transition-state theory on rev-vdW-DF2//r2SCAN+rVV10 run on clean W(110) surface, bis(ethylcyclopentadienyl)ruthenium adsorbed on a full inhibitor layer of aniline (bound by aniline → C6H6N* + ½ H2; 2.7 per nm²), slab cell with a surface area of 1.48 nm² (remark: not checked against measurements; with estimated vibrations) finished: Arrhenius parameter E_a of molecular desorption at 250 °C = 0.76 eV, log10 of the rate coefficient for molecular desorption in s⁻¹ at 150 °C = 9.1, log10 of the rate coefficient for molecular desorption in s⁻¹ at 250 °C = 10.9, log10 of the rate coefficient for molecular desorption in s⁻¹ at 350 °C = 12.1
transition-state theory on optB88-vdW//r2SCAN+rVV10 run on clean Pt(111) surface, methoxo(methyl)bis(methylcyclopentadienyl)hafnium adsorbed, slab cell with a surface area of 1.07 nm² (remark: not checked against measurements; its electronic state is in doubt) finished: Arrhenius parameter E_a of molecular desorption at 250 °C = 1.82 eV, log10 of the rate coefficient for molecular desorption in s⁻¹ at 150 °C = -2.5, log10 of the rate coefficient for molecular desorption in s⁻¹ at 250 °C = 1.6, log10 of the rate coefficient for molecular desorption in s⁻¹ at 350 °C = 4.4, log10 of the rate coefficient for molecular desorption in s⁻¹ at 450 °C = 6.4
transition-state theory on r2SCAN+rVV10 run on clean (100) surface of TiN, iodoethane adsorbed, slab cell with a surface area of 1.16 nm² (remark: not checked against measurements) finished: Arrhenius parameter E_a of molecular desorption at 250 °C = 0.61 eV, base-10 logarithm of the Arrhenius A factor for non-dissociative desorption in s⁻¹ at 250 °C = 16.2, log10 of the rate coefficient for molecular desorption in s⁻¹ at 150 °C = 8.9, log10 of the rate coefficient for molecular desorption in s⁻¹ at 250 °C = 10.3, log10 of the rate coefficient for molecular desorption in s⁻¹ at 350 °C = 11.2, log10 of the rate coefficient for molecular desorption in s⁻¹ at 450 °C = 11.9
transition-state theory on optB88-vdW//r2SCAN+rVV10 run on amorphous HfO2 with 6.7 OH/nm², HfCl4 adsorbed on a full inhibitor layer of dichlorodimethylsilane (bound by SiMe2Cl2 + H* → SiC2H6Cl* + HCl; 3.3 per nm²), slab cell with a surface area of 1.19 nm² (remark: not checked against measurements; one patch of a glass that a learned potential made; with estimated vibrations) finished: Arrhenius parameter E_a of molecular desorption at 250 °C = 0.81 eV, log10 of the rate coefficient for molecular desorption in s⁻¹ at 150 °C = 8.6, log10 of the rate coefficient for molecular desorption in s⁻¹ at 250 °C = 10.4, log10 of the rate coefficient for molecular desorption in s⁻¹ at 350 °C = 11.7
transition-state theory on rev-vdW-DF2//r2SCAN+rVV10 run on amorphous Al2O3 with 7.2 OH/nm², bis(acetylacetonato)dioxomolybdenum adsorbed on a full inhibitor layer of aniline (bound by aniline + OH* → C6H6N* + H2O; 4.5 per nm²), less one molecule per cell,, slab cell with a surface area of 1.11 nm² (remark: not checked against measurements; crowded by its periodic images; one patch of a glass that a learned potential made; the slab has a lower form; with estimated vibrations) finished: Arrhenius parameter E_a of molecular desorption at 250 °C = 0.62 eV, log10 of the rate coefficient for molecular desorption in s⁻¹ at 150 °C = 11.2, log10 of the rate coefficient for molecular desorption in s⁻¹ at 250 °C = 12.6
transition-state theory on r2SCAN+rVV10 run on bare TaN(100) (cubic, distorted), HfCl4 adsorbed on a full inhibitor layer of (dimethylamino)trimethylsilane (bound by SiMe3(NMe2) → SiC5H14N* + ½ H2; 1.9 per nm²), less one molecule per cell,, slab cell with a surface area of 1.54 nm² (remark: not checked against measurements; its electronic state is in doubt; the ideal slab's distortion is peculiar to this cell; with estimated vibrations) finished: Arrhenius parameter E_a of molecular desorption at 250 °C = 3.15 eV, base-10 logarithm of the Arrhenius A factor for non-dissociative desorption in s⁻¹ at 250 °C = 18.0, log10 of the rate coefficient for molecular desorption in s⁻¹ at 150 °C = -19.6, log10 of the rate coefficient for molecular desorption in s⁻¹ at 250 °C = -12.4, log10 of the rate coefficient for molecular desorption in s⁻¹ at 350 °C = -7.5
transition-state theory on r2SCAN+rVV10 run on adsorbate-free (111) surface of CoSi2 whose outermost trilayer is Si-Co-Si, tetrakis(dimethylamido)hafnium adsorbed on a full inhibitor layer of (dimethylamino)trimethylsilane (bound by SiMe3(NMe2) → SiC5H14N* + H*; 2.7 per nm²), slab cell with a surface area of 1.10 nm² (remark: not checked against measurements; with estimated vibrations) finished: Arrhenius parameter E_a of molecular desorption at 250 °C = 0.64 eV, base-10 logarithm of the Arrhenius A factor for non-dissociative desorption in s⁻¹ at 250 °C = 19.1, log10 of the rate coefficient for molecular desorption in s⁻¹ at 150 °C = 11.5, log10 of the rate coefficient for molecular desorption in s⁻¹ at 250 °C = 13.0
transition-state theory on ωB97M-V//r2SCAN+rVV10 run on amorphous SiO2 with 4.1 OH/nm², tetrakis(dimethylamido)hafnium adsorbed on a full inhibitor layer of octylphosphonic acid (bound by OctPO3H2 + OH* → PC8H18O3* + H2O; 4.1 per nm²), slab cell with a surface area of 1.45 nm² (remark: not checked against measurements; one patch of a glass that a learned potential made; the slab has a lower form; with estimated vibrations) finished: Arrhenius parameter E_a of molecular desorption at 250 °C = 0.84 eV, log10 of the rate coefficient for molecular desorption in s⁻¹ at 150 °C = 9.0, log10 of the rate coefficient for molecular desorption in s⁻¹ at 250 °C = 11.0, log10 of the rate coefficient for molecular desorption in s⁻¹ at 350 °C = 12.3